First-principles data

Calculations on alpha-SnO (P4/nmm, tetragonal) ([110] axis strained uniaxially by -2%) with HSE06+D3(BJ) (remark: without LO-TO splitting) yield a highest zone-center phonon of 532 cm⁻¹.
Calculations on Li2HgSiTe4 (I-42m) with DFT (PBEsol) (remark: without LO-TO splitting) yield a highest zone-center phonon of 374 cm⁻¹.
Calculations on CuBC4N4 (P-43m, cubic) with DFT (PBEsol) (remark: without LO-TO splitting) yield a highest zone-center phonon of 2266 cm⁻¹.
With DFT (PBEsol), we obtain for TiSnO4 (I4_1md, tetragonal) a lowest optical phonon at the zone centre (negative if imaginary) of 72.44 cm⁻¹, a mean electronic relative permittivity of 5.987, a long-wavelength refractive index (mean over directions) of 2.447 and a birefringence (extraordinary less ordinary index) of 0.175.